Computed values

Mg2SnSe6O, sheet by PBEsol+D3(BJ) -> calculated band gap 1.6 eV